Simulation summary

trigonal Al₃Pt₂ in No. 164, O at a vacancy of Pt near Pt on Al's site, replacing one 1a Al atom by RPBE (remark: not checked against measurements) => formation energy relative to that of interstitial O next to a vacancy of Al, vacancy on the 1a Al site -0.50 eV